Simulation summary

With HSE06+D3, we obtain for a free-standing 2D crystal of CaOCl [C2/m, No. 12] (2L) an electron effective mass m* of 0.81 mₑ.

Calculations on Be4SeO7 [R3, No. 146] with PBEsol yield an electron effective mass m* of 1.94 mₑ.

Calculations on HgO [C2/c, No. 15] with r2SCAN+D3(BJ) yield an electron effective mass m* of 0.78 mₑ.

Calculations on Be3HgZn2Te6 [Cm, No. 8] with r2SCAN (remark: doubtful) yield an electron effective mass m* of 0.42 mₑ.